Simulation summary

formula & symmetry & system & functional & remark & result \\
\hline
BaAg2SiTe3S & Cm & - & r2SCAN + SOC & The undoped crystal's own electrons and holes change the coefficient by 10 μV/K or more up to 10¹⁸ per cm³ at 900 K, and the second set's often at heavier doping and lower temperature too. Those values hang on the gap, and on giving electrons and holes the same relaxation time. r2SCAN usually makes a gap too narrow. HSE06 gives these bands a gap of 1.28 eV & intrinsic σ/τ along the most conductive axis at 600 K 0.00081 ×10¹⁸ per Ω m s; intrinsic σ/τ along the most conductive axis at 900 K 0.025 ×10¹⁸ per Ω m s; σ/τ (no doping, second principal direction, T = 600 K) 0.00075 ×10¹⁸ per Ω m s; σ/τ (no doping, second principal direction, T = 900 K) 0.024 ×10¹⁸ per Ω m s; undoped σ/τ along the least conducting axis at 600 K 0.00058 ×10¹⁸ per Ω m s; undoped σ/τ along the least conducting axis at 900 K 0.016 ×10¹⁸ per Ω m s \\
Cu2CdSiTeSe3 & Cm & - & HSE & - & electronic part of the relative permittivity (εel) 7.68; refraction index 2.77; n_max − n_min 0.057; reflectance R (hν < Eg) 0.221; electronic polarizability volume 31.3 Å³ per formula unit \\
hexagonal CuGd3GeS7 & No. 173 & - & r²SCAN & - & average second-order on-site IFC of Gd atoms 112 N/m; average second-order on-site IFC of Cu atoms 109 N/m; average second-order on-site IFC of Ge atoms 272 N/m; average second-order on-site IFC of S atoms 131 N/m \\
Ba4InTaO8 & Cmmm & at 600 K & r²SCAN & - & lattice component of thermal conductivity (κl) 1.8 W/mK; isotopically pure lattice thermal conductivity 1.8 W/mK; κ_lat (grain size 100 nm) 1.5 W/mK; thermal diffusivity due to phonons 0.74 mm²/s; volumetric heat capacity at constant volume 2.39 MJ/(m³ K); heat-capacity-weighted phonon–phonon linewidth in per cent of frequency 7.8 \\
tetragonal HgCu2SiS4 & No. 121 & at 300 kelvin & r²SCAN & - & phonon thermal conductivity in the a direction inside one 100 nm grain 1.1 W/mK; single-grain lattice thermal conductivity κl (b axis, 100 nm grain) 1.1 W/mK; c-axis κph within one 100 nm crystallite 0.71 W/mK \\
rhombohedral ScY2LaSe6 & No. 146 & at 300 kelvin & r2SCAN+rVV10 & - & median mean free path of heat-carrying phonons 46 nm; median speed of heat-carrying phonons 1.9 km s⁻¹; median τ of heat-carrying phonons 19 ps \\
Ba2SrTe3 & Immm & - & HSE & - & electronic part of the relative permittivity (εel) 5.28; refraction index 2.30; n_max − n_min 0.003; reflectance R (hν < Eg) 0.155; electronic polarizability volume 34.6 Å³ per formula unit \\
monoclinic ZrHg3S2Cl6 & No. 14 & - & r2SCAN+rVV10 & - & Hg RMS displacement per axis at 298 K 0.157 angstrom; Zr RMS displacement per axis at 298 K 0.120 angstrom; S RMS displacement per axis at 298 K 0.140 angstrom; Cl RMS displacement per axis at 298 K 0.166 angstrom \\
antiperovskite Nd3InN & Pm-3m & - & r²SCAN & - & Nd RMS displacement per axis at 298 K 0.088 angstrom; In RMS displacement per axis at 298 K 0.093 angstrom; N RMS displacement per axis at 298 K 0.079 angstrom \\
monoclinic BeHgS2 & No. 8 & - & r²SCAN & - & largest linear electro-optic coefficient 10.3 pm/V; largest EO figure of merit n³r 182 pm/V; highest n³r normalized by the relative permittivity in the field direction 10.5 pm/V \\
rhombohedral MgBi2Te4 & No. 166 & - & r2SCAN and r2SCAN+rVV10 & - & static k value 40.8 \\
CsGa3 & I-4m2 & - & r²SCAN & - & Cs RMS displacement per axis at 0 K 0.045 angstrom; Ga RMS displacement per axis at 0 K 0.047 angstrom \\